DFT results

intermetallic SrCuIn3 [I4mm] by PET-MAD-S 1.6 (machine-learned potential) → bulk modulus 53 GPa
radium strontium sulfide (Ra2SrS3) [Immm] by SOGGA11 (remark: doubtful) → mean electron mass 0.57 m_e
lutetium orthoniobate (LuNbO4) [Cmcm] by DFT (PBEsol) → volume 15 Å³/atom
ε-Ti2N [P42/mnm] by DFT (PBEsol) → density 5.049 g/cm³, mean distance to the nearest neighbour 2.058 Å, lattice constant a 4.903 Å, lattice constant c 3.003 Å, mean distance from the Ti site to its 3 nearest neighbours 2.058 Å; vs measured: density 4.913 g/cm³ (X-ray density), a = 4.945, c = 3.034 Å (rutile)
selenious anhydride (SeO2) [Pmc21] by HSE06+D3 (remark: without LO-TO splitting) → top optical phonon 961 cm-1
N [P42/mnm], at 3 GPa by PBEsol+D3(BJ) → lowest optical phonon at the zone centre (negative if imaginary) 83.59 cm⁻¹
Sc2TeS [R3m] by HSE06 hybrid DFT → lowest optical phonon at the zone centre (negative if imaginary) 144.7 cm⁻¹
CdSnGe2O6 [R3] by r2SCAN+rVV10 → energy of formation -1.6 eV/atom